Calculated properties

Formula  Symmetry  System  Method  Result  measured
Nb3P  I-42m  at a pressure of 20 GPa  r²SCAN  volume 15.1 Å3/atom  -
MgSn2O5  Cmcm  -  GGA-PBEsol  formation enthalpy -2.00 eV per atom  -
BaSc2ZrO6  P4/mmm  -  r²SCAN  formation enthalpy -3.21 eV per atom  -
TiHf3C3N  R3m  (0001) biaxial strain, ε = -0.5%  MACE-MPA-0 (machine-learned potential)  elastic strain energy 1.136 meV atom⁻¹; average in-plane stress (σxx + σyy)/2 (tensile > 0) -3.083 GPa  -
Sb2Te3  Pnma  -1.2% uniaxial strain along [001]  HSE06@PBE  theoretical bandgap 0.62 eV  Sb2Te3 (phase not stated): band gap 0.3 eV (approximate value, p-type)
InGa2PAs2  Imm2  -2% biaxial strain in the (001) plane  HSE06@PBE  theoretical bandgap 1.14 eV  -
HfWO5  Pmma  at a pressure of 2.5 GPa  GGA-PBEsol  a 7.333 Å; unit cell dimension b 3.810 Å; c-axis lattice parameter 6.184 Å; ρ 8.503 g/cm3; mean NN distance 1.910 Å; shortest Hf–neighbor distance in the first coordination shell 1.945 Å  -
GaAl2P3  P3m1  -  GGA-PBE  volume 20.9 Å3/atom  -
Na2Zn3Te4  P-43m  -  HSE06@PBE  theoretical minimum direct band gap 1.900 eV  -
TiTa2NbN4  R3m  -  GGA-PBE  volume 10.5 Å3/atom  -
Ga6P2AsSb3  Pmm2  -  PET-OMAD-S (machine-learned potential)  formation enthalpy -0.20 eV per atom  -
Mo4SSe3Te4  P3m1  (0001) biaxial strain, ε = -0.8%  PBE+D3(BJ)  a 3.335 Å; c-axis lattice parameter 26.34 Å; ρ 7.615 g/cm3; mean NN distance 2.582 Å; shortest Se–neighbor distance in the first coordination shell 2.529 Å; longest Se bond length in the first coordination shell 2.538 Å  -